{"formula": "Al3B2P3As2", "sg": "R3m", "xc": "mTASK", "orientationally averaged effective hole mass (harmonic average) [mₑ]": 0.360}
{"formula": "Zn6MgS7", "sg": "R3m", "xc": "WC", "calculated smallest valence-to-conduction band gap at the same k-point [eV]": 2.006}